Calculated properties

compound; symmetry; system; functional; result
PtPd3CuAl3; P4mm, No. 99; (100) plane strained biaxially by -3.6%; SevenNet-0 (machine-learned potential); "energy relative to the unstrained structure 7.052 meV per atom; direction-averaged in-plane stress σip (positive for tension) -2.481 GPa"
hafnium germanate; Cmmm, No. 65; under uniaxial strain of +1.5% in the [010] direction; MACE-MPA-0 (machine-learned potential); "energy relative to the unstrained structure 3.108 meV per atom; longitudinal stress in uniaxial tension (+) or compression (−) 5.829 GPa"
lead(II) zirconate; P4mm, No. 99; (100) in-plane biaxial strain of +3.6%, no out-of-plane cell relaxation; rVV10; "energy relative to the unstrained structure 28.91 meV per atom; direction-averaged in-plane stress σip (positive for tension) 7.694 GPa"
ZrTiSi2; Pmn21, No. 31; (001) plane strained biaxially by +0.5%; MACE-MPA-0 (machine-learned potential); "energy relative to the unstrained structure 0.812 meV per atom; direction-averaged in-plane stress σip (positive for tension) 1.606 GPa"